a regular Si atom (as a self-trapping site) near the interface of SiO2 on Si(001) (model 2) (4.9 Å into the amorphous SiO2 from interface 2, at a site bonded to 4 O, Fermi level at the VBM of Si) was studied in HISS (remark: one site in one model; not checked against measurements), where its ΔEf for charge 0 relative to the neutral site as built equals 0.00 eV.

a regular O atom (as a self-trapping site) near the interface of amorphous HfO2 on amorphous InGaZn4O7 (2.3 Å into the amorphous InGaZn4O7 from interface 2, at a site bonded to 1 Ga + 1 In + 1 Zn, Fermi level at the VBM of amorphous InGaZn4O7) was studied in HSE06 (remark: one site in one model; not checked against measurements), where its ΔEf for charge 0 relative to the neutral site as built equals 0.00 eV.